DFT results

Crystal & System & Functional & Remark & Harmonic wavenumber of the band's lowest mode [cm-1] & Harmonic wavenumber of the band's highest mode [cm-1] \\
\hline
OH-terminated α-cristobalite SiO$_{2}$(101) with 4.9 single Si-OH groups per nm² & band of the O-H stretch of weakly hydrogen-bonded OH bonded to Si (2 modes per cell) at the reacting site before the step O-HfCl3* + HCOOH → O-HfCl2(O2CH)* + HCl (earlier: HfCl4 binds at O-H and loses Cl as HCl), 1.6 nm² cell & r2SCAN+rVV10 & such values missed their lab check in r2SCAN+rVV10 & 3776 & 3783 \\
β-Si3N4(0001) with 6.0 NH2 and 6.0 NH per nm² & band of the rock of NH2 bonded to Si (mixed with the Si-N stretch of NH2 bonded to Si; the higher in wavenumber of 2 such; 4 modes per cell) at the reacting site after the step N-H* + MoF6 → N-MoF5* + HF, 1.5 nm² cell & r2SCAN+rVV10 & such values missed their lab check in r2SCAN+rVV10; other bonds also changed, which the equation doesn't show; the product may have lower forms & 877 & 907 \\